With RPBE//r2SCAN+rVV10, we obtain for the reaction La* + 3 F* + Htfac(g) → La vacancy + LaF2(tfac)(g) + HF(g) (tfac = trifluoroacetylacetonate) at a top La atom (originally bonded to 9 F) on LaF₃ (0001) surface (1.33 nm² cell) (remark: r2SCAN+rVV10 missed its lab check on which materials etch) a total reaction energy per atom removed of 2.81 eV.

With RPBE//r2SCAN+rVV10, we obtain for the reaction Y* + 3 F* + 3 HCOOH(g) → Y vacancy + Y(HCOO)3(g) + 3 HF(g) at a top Y atom (originally bonded to 8 F) on YF3(010) (1.66 nm² cell) (remark: r2SCAN+rVV10 missed its lab check on which materials etch) a total reaction energy per atom removed of 3.44 eV.

With r2SCAN+rVV10, we obtain for the reaction Hf* + 4 F* + H2(g) → Hf vacancy + HfHF3(g) + HF(g) at a top Hf atom (originally bonded to 6 F) on amorphous HfOF₂ (1.39 nm² cell) (remark: this method missed its lab check on which materials etch; one site of one small amorphous model) a total reaction energy per atom removed of 5.11 eV.

Calculations on the etch reaction SnF4(s) + 2 CF3COOH(g) → SnF2(CF3COO)2(g) + 2 HF(g) of bulk solid SnF₄ (I4/mmm) with r2SCAN+rVV10 yield a total reaction energy per atom removed of 1.79 eV.

With RPBE//r2SCAN+rVV10, we obtain for the reaction Ti* + 4 F* + 4 HI(g) → Ti vacancy + TiI4(g) + 4 HF(g) at a top Ti atom (originally bonded to 4 O and 2 F) on fluorinated anatase TiO₂(101) at 10.3 F/nm² (1.16 nm² cell) (remark: r2SCAN+rVV10 missed its lab check on which materials etch) a total reaction energy per atom removed of 2.47 eV.

Calculations on the reaction Zr* + 4 F* + 2 Zn(C2H5)2(g) → Zr vacancy + ZrF2(C2H5)2(g) + 2 ZnF(C2H5)(g) at a top Zr atom (originally bonded to 6 F) on amorphous ZrF₄ (1.39 nm² cell) with ωB97M-V//r2SCAN+rVV10 (remark: r2SCAN+rVV10 missed its lab check on which materials etch; one site of one small amorphous model) yield a total reaction energy per atom removed of 5.38 eV.

Calculations on the reaction Ga* + 3 F* + Zn(C2H5)2(g) → Ga vacancy + GaF2(C2H5)(g) + ZnF(C2H5)(g) at a top Ga atom (originally bonded to 6 F) on GaF₃ (01-12) facet at its site of sixfold coordination (2.01 nm² cell) with rev-vdW-DF2//r2SCAN+rVV10 (remark: r2SCAN+rVV10 missed its lab check on which materials etch) yield a total reaction energy per atom removed of 2.85 eV.

With RPBE//r2SCAN+rVV10, we obtain for the reaction Hf* + 4 F* + 3 SiCl4(g) → Hf vacancy + HfFCl3(g) + 3 SiFCl3(g) at a top Hf atom (originally bonded to 6 F; already out on the surface, 6.3 Å from its lattice site) on fluorinated monoclinic HfO2(-111), with 18.3 F per nm² (in a rebuilt form of the surface, 1.31 nm² cell) (remark: r2SCAN+rVV10 missed its lab check on which materials etch; the surface has many rebuilt forms, and lower ones may exist; the surface is metastable, as it has a lower form) a total reaction energy per atom removed of 0.18 eV.